Task: estimate the one-shot HSE06 on r2SCAN+rVV10 orbitals and geometries result for a free-standing (-111) film of 5 cation layers cut from monoclinic (P21/c) ZrO2 (with 5 H2O taken up on each face per 44 Å² cell) (remark: not checked against measurements).
Answer: E_form from bulk monoclinic P21/c and free molecular H2O at 0 K -146.7 meV per cation